Computed values

At the transition-state theory on ωB97M(2)//PBE0-D3(BJ) level, the gas-phase reaction BiH2(NEt2) → BiH + HNEt2 (remark: not checked against measurements; the products need a change of spin) shows a log10 of the high-pressure rate constant in s⁻¹ (200 °C) of -1.4, a log10 of the high-pressure rate constant in s⁻¹ (300 °C) of 1.2 and a log10 of the high-pressure rate constant in s⁻¹ (400 °C) of 3.0.